DFT results

Formula, System, Method, Remark, Result
the gas-phase protolysis Ta(CH3)Cl2I2 + HI → TaCl2I3 + CH4, -, transition-state theory with Eckart tunneling on ωB97M-V//ωB97X-D3(BJ), this method missed its lab check on rates, "log10 per-collision reaction probability (HPL, 100 °C) -11.1; log10 per-collision reaction probability (HPL, 200 °C) -9.8; log10 per-collision reaction probability (HPL, 300 °C) -9.0; log10 per-collision reaction probability (HPL, 400 °C) -8.4"
the gas-phase protolysis RuCl4 + N2H4 → Ru(NH2NH)Cl3 + HCl, -, transition-state theory with Eckart tunneling on ωB97M-V//ωB97X-D3(BJ), "this method missed its lab check on rates; in ωB97M-V at 300 °C it's limited by collisions, so only an upper bound; a ground state's spin is unsure; needs a change of spin, so may be far slower; overstated, as the saddle lies below the reactants", "log_10 P_rxn per collision (triplet PES, T = 100 °C, high-pressure limit) 0.0; log_10 P_rxn per collision (triplet PES, T = 200 °C, high-pressure limit) 0.0; log_10 P_rxn per collision (triplet PES, T = 300 °C, high-pressure limit) -0.1; log_10 P_rxn per collision (triplet PES, T = 400 °C, high-pressure limit) -0.3"
gas-phase ligand exchange Rh(acac)(cod) + AlCl3 → Rh(cod)Cl + Al(acac)Cl2, "acac: acetylacetonate, cod: 1,5-cyclooctadiene", transition-state theory with Eckart tunneling on ωB97M-V//ωB97X-D3(BJ), "not checked against measurements; a lower saddle may exist; a far lower saddle may exist; overstated, as the saddle lies below the reactants", "log10 per-collision reaction probability (HPL, 100 °C) -0.4; log10 per-collision reaction probability (HPL, 200 °C) -1.4; log10 per-collision reaction probability (HPL, 300 °C) -2.3; log10 per-collision reaction probability (HPL, 400 °C) -2.8"
the gas-phase protolysis InCp + CH3CH2OH → In(CH3CH2O) + CpH, -, transition-state theory with Eckart tunneling on ωB97M-V//ωB97X-D3(BJ), this method missed its lab check on rates, "log10 per-collision reaction probability (HPL, 100 °C) -13.5; log10 per-collision reaction probability (HPL, 200 °C) -11.7; log10 per-collision reaction probability (HPL, 300 °C) -10.5; log10 per-collision reaction probability (HPL, 400 °C) -9.6"
the gas-phase protolysis TaCp(CO)4 + HBr → TaBr(CO)4 + CpH, -, transition-state theory with Eckart tunneling on ωB97M-V//ωB97X-D3(BJ), this method missed its lab check on rates, "log10 per-collision reaction probability (HPL, 100 °C) -23.9; log10 per-collision reaction probability (HPL, 200 °C) -19.8; log10 per-collision reaction probability (HPL, 300 °C) -17.1; log10 per-collision reaction probability (HPL, 400 °C) -15.2"
gas-phase ligand exchange Ru(CH3)Cp(CO)2 + AlCl3 → RuCpCl(CO)2 + Al(CH3)Cl2, -, transition-state theory with Eckart tunneling on ωB97M-V//ωB97X-D3(BJ), not checked against measurements, "log10 per-collision reaction probability (HPL, 100 °C) -9.5; log10 per-collision reaction probability (HPL, 200 °C) -8.7; log10 per-collision reaction probability (HPL, 300 °C) -8.2; log10 per-collision reaction probability (HPL, 400 °C) -7.8"
the gas-phase ligand exchange TiBr4 + TiCl4 → TiBr3Cl + TiBrCl3, -, transition-state theory with Eckart tunneling on ωB97M-V//ωB97X-D3(BJ), not checked against measurements, "log10 per-collision reaction probability (HPL, 100 °C) -7.5; log10 per-collision reaction probability (HPL, 200 °C) -7.1; log10 per-collision reaction probability (HPL, 300 °C) -6.8; log10 per-collision reaction probability (HPL, 400 °C) -6.6"
gas-phase reaction Hf(CH3O)3Cp + SiF(OH)(OSiH3)2 → Hf(OSiF(OSiH3)2)(CH3O)2Cp + CH3OH, second reactant: a molecular model of a silanol beside a fluoride; surface modeled: silica, transition-state theory with Eckart tunneling on ωB97M-V//ωB97X-D3(BJ), "not checked against measurements; overstated, as the saddle lies below the reactants", "log10 per-collision reaction probability (HPL, 100 °C) -2.3"
vapor-phase conversion of WOF4 and SiCl3 into WOF3 and SiCl3F by an abstraction mechanism, -, transition-state theory with Eckart tunneling on ωB97M-V//ωB97X-D3(BJ), not checked against measurements; strong spin-orbit coupling is left out, "log10 per-collision reaction probability (HPL, 100 °C) -8.7; log10 per-collision reaction probability (HPL, 200 °C) -8.0; log10 per-collision reaction probability (HPL, 300 °C) -7.6; log10 per-collision reaction probability (HPL, 400 °C) -7.2"
the gas-phase ligand exchange BHCl2 + SiH4 → BH2Cl + SiH3Cl, -, transition-state theory with Eckart tunneling on ωB97M-V//ωB97X-D3(BJ), not checked against measurements, "log10 per-collision reaction probability (HPL, 100 °C) -15.9; log10 per-collision reaction probability (HPL, 200 °C) -13.4; log10 per-collision reaction probability (HPL, 300 °C) -11.7; log10 per-collision reaction probability (HPL, 400 °C) -10.5"
the gas-phase protolysis Rh(EtCp)(CO)2 + N2H4 → Rh(NH2NH)(CO)2 + EtCpH, EtCpH: 1-ethylcyclopentadiene, transition-state theory with Eckart tunneling on ωB97M-V//ωB97X-D3(BJ), this method missed its lab check on rates, "log10 per-collision reaction probability (HPL, 100 °C) -23.1; log10 per-collision reaction probability (HPL, 200 °C) -19.4; log10 per-collision reaction probability (HPL, 300 °C) -17.0; log10 per-collision reaction probability (HPL, 400 °C) -15.2"
ligand redistribution HfI4(g) + TiCl4(g) → HfClI3(g) + TiCl3I(g), -, transition-state theory with Eckart tunneling on ωB97M-V//ωB97X-D3(BJ), "not checked against measurements; a lower saddle may exist; overstated, as the saddle lies below the reactants", "log10 per-collision reaction probability (HPL, 100 °C) -4.4; log10 per-collision reaction probability (HPL, 200 °C) -4.7; log10 per-collision reaction probability (HPL, 300 °C) -4.8; log10 per-collision reaction probability (HPL, 400 °C) -4.9"